Calculated properties

formula, symmetry, theory, volume [Å^3/atom]
RbSrSbCl6, P312, GGA-PBEsol, 35
HfNbS2Te2, P3m1, optPBE-vdW, 26